amorphous gallium zinc oxide with an atomic Ga:Zn ratio of 2:1, O atom (bonded to 3 Ga; 2.63 Å from the defect) at an O vacancy (charge +2; the missing O was bonded to 2 Ga and 1 Zn; nearest metals Ga at 2.0 Å, Ga at 2.4 Å, Zn at 2.9 Å, Ga at 3.0 Å and Zn at 3.7 Å) by LAK on r²SCAN geometries (remark: such values missed their lab check; a learned potential made the glass; includes a lasting rearrangement of the glass) => quadrupole coupling C_Q of ¹⁷O 5.60 MHz
amorphous indium gallium oxide with an atomic In:Ga ratio of 3:1, O atom (bonded to 2 In and 1 Ga; to 3 In and 1 Ga without the defect; 3.95 Å from the defect) at interstitial H (charge -1; as a hydroxyl; nearest metals In at 2.5 Å, In at 2.6 Å, In at 2.8 Å, In at 3.0 Å and In at 3.3 Å) by HSE06 on r²SCAN geometries (remark: such values missed their lab check; a learned potential made the glass; it may ionize in a larger cell; metals trap two of the electrons, and in HSE06 such forms are almost never as stable as charge +1) => quadrupole coupling C_Q of ¹⁷O 4.54 MHz